DFT results

Within r2SCAN+rVV10, IrSb16Si15Te48 [P1] is found to have a formation energy per atom of -0.13 eV atom⁻¹.
La4ZrN4 [P-3m1] (spin polarisation off) was studied in DFT-r2SCAN, where its modulus of rigidity equals 25.9 GPa and its Young modulus equals 70.4 GPa.
Ti5Rh6In [P-3m1] was studied in r2SCAN+rVV10, where its net spin moment equals 0.00 μB/atom.
Sc4ZrN5 [I4/m] was studied in DFT-r2SCAN, where its ρ equals 4.93 g/cc, its decomposition energy ΔE_d (compound minus competing phases) equals -1 meV atom⁻¹, its cohesive energy of the solid equals 6.75 eV atom⁻¹ and its N(E_F) equals 0.15 per eV per atom.
Within r2SCAN+rVV10, AgAsS [Pnma] is found to have a formation energy per atom of -0.10 eV atom⁻¹.
Within DFT-r2SCAN, the CeSn3 (111) surface [Pm-3m] (remark: on (111), O next to Ce, H to Ce and Sn) is found to have a r2SCAN H2O* dissociation barrier of 0.88 eV, an energy barrier for dissociating gaseous H2O on the surface (r²SCAN) of 0.02 eV, a H2O dissociated-state energy with the fragments next to each other (r2SCAN meta-GGA) of -0.69 eV and a r2SCAN transition-state energy for H2O dissociation of 0.022 eV.
Within r2SCAN+U, Ca3Fe12Ti16VO48 [R3] is found to have a V/N of 10.5 Å3/atom.
Sc3Pt4Al7 [C2/m] was studied in DFT-r2SCAN, where its ρ equals 7.71 g/cc, its decomposition energy ΔE_d (compound minus competing phases) equals 56 meV atom⁻¹, its cohesive energy of the solid equals 5.31 eV atom⁻¹ and its N(E_F) equals 0.44 per eV per atom.
Within r2SCAN+rVV10, beta-SnS is found to have an energy cost of exfoliation per unit area (ΔE_exf) of 30.8 meV Å⁻² and an exfoliation energy per unit area without the van der Waals term of 13.4 meV Å⁻².
RhAl2 [Fm-3m] was studied in DFT-r2SCAN, where its V/N equals 16.5 Å3/atom.
A neutral oxygen vacancy (V_O) in AgAlO2 [P63/mmc] was studied in DFT-r2SCAN, where its total magnetic moment difference (cell with one vacancy minus perfect cell) equals 0.00 μB.
Li8BaPd4 [I4/mmm] was studied in DFT-r2SCAN, where its ρ equals 4.55 g/cc, its decomposition energy ΔE_d (compound minus competing phases) equals 0 meV atom⁻¹, its cohesive energy of the solid equals 2.73 eV atom⁻¹ and its N(E_F) equals 0.29 per eV per atom.